gas-phase reaction AlMe2(OCH2CF3) → AlMe2 + OCH2CF3 | a collision-limit estimate on PBE0-D3(BJ) (remark: not checked against measurements) | log10 of the upper limit to the high-pressure-limit rate constant (s⁻¹) at 200 °C: -33.4 | log10 of the upper limit to the high-pressure-limit rate constant (s⁻¹) at 300 °C: -24.2 | log10 of the upper limit to the high-pressure-limit rate constant (s⁻¹) at 400 °C: -17.7
(101) surface of α-cristobalite SiO2 with a single-silanol density of 4.9 nm⁻², etch step (*O)2SnF2 + H2O(g) → (*O)SnF2(OH) + *OH (H2O breaking the Sn-O back bond; once the site has reacted with 1 HF; Sn in place of the reacting Si atom; the site also has a dative bond to *OH), 1.63 nm² supercell | RPBE//r2SCAN+rVV10 (remark: not checked against measurements) | adsorption energy E_ads before reaction (negative = exothermic): -0.44 eV | relative energy of the product (separated reactants = 0): -0.04 eV
a-Al2O3, one H2O molecule | rev-vdW-DF2 on r2SCAN+rVV10 geometries (remark: not checked against measurements; a learned potential made the glass; for the intact gas, which may also react with the glass) | E_sol (most stable site, vs. free gas, < 0 if bound, median of 5 cells): -0.52 eV
reaction Si2H6* + I* → SiH3SiH2* + HI* on Si-terminated TaSi2(10-12) precovered with 6.5 I per nm², 1.53 nm² surface supercell | RPBE//rev-vdW-DF2 (remark: the barrier may be too high, as the path starts above the reactants' lowest state; the surface itself rearranges; the layer rearranges into a higher form than its reference, and a lower one may exist; the search may have missed a lower arrangement of the layer; the clean surface was searched harder than the layer; only an estimate, as no saddle converged; it binds differently on the clean surface) | ΔΔE_TS (covered − clean, each vs. gas phase): 4.66 eV
InGaZnO4 (R3m) containing 3.1×10²¹ cm⁻³ of Sc_Zn defects (25% of Zn sites), Ga and Zn on separate crystal planes, periodically arranged neutral dopants, cell fixed to the undoped r2SCAN one, spin-orbit interaction omitted | r²SCAN (remark: not checked against measurements) | band velocity at E_F normalised to the undoped value after correction for band folding by the dopant array: 1 | Fermi-surface spectral weight of the unfolded band: 97 % | fraction of the band's weight on scandium at the Fermi surface: 1.3 % | projection of the pristine host band onto the atom the dopant replaces, at the Fermi surface: 1.9 %
decomposition of adsorbed Al(CH2CHCH2)(CH3)2 to adsorbed Al(CH2CHCH2)(CH3) and adsorbed CH3 on Al/Ni-terminated NiAl(110) | harmonic transition-state theory on rev-vdW-DF2 (remark: this method missed its lab check on barriers) | 200 °C forward rate constant, log10(k/s⁻¹): 8.2 | 300 °C forward rate constant, log10(k/s⁻¹): 9.0 | 400 °C forward rate constant, log10(k/s⁻¹): 9.5 | log10 of the reverse rate coefficient in s⁻¹ per surface site at 300 °C, for unit coverages of the reacting species: 9.4 | log₁₀ of the surface reaction probability per collision from the gas phase at 300 °C: 0.0
rock salt TiN, r²SCAN geometry | HSE06 | ρ₀λ product (constant mean free path approximation): 5.98 ×10⁻¹⁶ Ω m²
substitutional N on the O site in amorphous In-Zn-O (In:Zn = 1:5), O site, d(O–Zn) = 2.00, 2.11 Å and d(O–In) = 2.15, 2.21 Å in the pristine structure | HSE06 (remark: a learned potential made the glass; not checked against measurements, and a related check on crystals missed; one site in one model) | ΔE for filling V_O with ½N2 (q = 0 → -1, E_F = E_CBM, negative if favorable): 1.15 eV | ΔE for filling V_O with ½N2 (q = +2 → -1, E_F = E_CBM, negative if favorable): 1.54 eV
IrO(acac)(a) → IrO(a) + acac(a) on iridium(111), acac: acetylacetonate | r2SCAN+rVV10//rev-vdW-DF2 (remark: this method puts whole depositions too far uphill) | reaction energy for separately adsorbed reactants and products: -0.61 eV
gallium zinc oxide (amorphous, 1 Ga per 2 Zn), Zn atom (bonded to 4 O; 3.77 Å from the defect) at an O vacancy (charge 0; the missing O was bonded to 1 Ga and 2 Zn; nearest metals Ga at 1.5 Å, Zn at 1.6 Å, Zn at 2.0 Å, Ga at 3.1 Å and Zn at 3.6 Å) | HSE06 on r2SCAN geometries (remark: such values missed their lab check; a learned potential made the glass) | C_Q (e²qQ/h) of ⁶⁷Zn: 25.4 MHz
free-standing (011) slab of polar orthorhombic (Pca21) Hf0.5Zr0.5O2 with 12 cation layers, polar along c, Hf and Zr ordered in alternate layers, positive face carrying 1 extra OH⁻ and negative face 1 extra H⁺ per 37 Å² | r2SCAN on r2SCAN+rVV10 geometries (remark: not checked against measurements; sensitive to the arrangement of H) | vacuum level difference between the polar faces (positive minus negative): 1.40 eV
H interstitial near the SiO2–Si(110) interface, 5.2 Å into the amorphous SiO2 from interface 2, bonded to 1 O at charge +1, bonded to 1 Si at charge -1, Fermi level at the VBM of Si, against H2 molecules | HISS (remark: one site in one model; a lower state of another sort isn't counted; not checked against measurements) | E_form(q = 0): 2.41 eV